According to r²SCAN, a (010) surface slab of Mo1 Ti1 (about 9 Å thick ({110} on the underlying cubic axes), with Ta for the outermost Ti) has a DOS within ~0.2 eV of EF of 0.935 states/eV per atom.